Calculated properties

Task: estimate the DFT-r2SCAN result for a S-for-F substitution (SF) (2-fold site) in F₈SiZn₂ in C2/m (1-in-24 replacement) (remark: doubtful: it includes the strain energy of another functional's geometry).
Answer: substitution energy 5.70 eV

Task: estimate the r2SCAN+rVV10 result for a Mn-for-Ni substitution (MnNi) in IrNi₃Si₄ in R3 (1-in-12 replacement) (remark: doubtful: it includes the strain energy of another functional's geometry).
Answer: substitution energy -0.33 eV